Simulation summary

According to r2SCAN meta-GGA, La₃Zn₂Ga₄ [C2/m, no. 12] has an elastic constant C44 of 46.2 GPa, an elastic constant C55 of 5.2 GPa, an elastic constant C66 of 53.6 GPa, an elastic constant C15 of -17.6 GPa, an elastic constant C25 of 15.5 GPa and an elastic constant C35 of -15.7 GPa.
At the r2SCAN meta-GGA level, CrPt₁₂Cu₃ [P4/mmm, no. 123] shows an average Bader volume per Cr atom of 9.3 Å3, an average Bader volume per Pt atom of 16.1 Å3 and an average Bader volume per Cu atom of 9.9 Å3.
According to r2SCAN meta-GGA, RbAg₃Se₂ [C2/m, no. 12] has a slope of E_g versus pressure of 2.6 meV/GPa, a computed volume deformation potential of the band gap a_V of -0.08 eV, a computed rate of change of the minimum vertical gap with the natural logarithm of volume of -0.55 eV and a bulk modulus of 32.0 GPa.
At the r2SCAN meta-GGA level, CuZnF₅ [C2/c, no. 15] shows an electron effective mass at 3° from the c axis of 1.7 m₀, an electron effective mass at 3° from the normal to the bc plane of 7.9 m₀ and an electron effective mass along b of 12 m₀.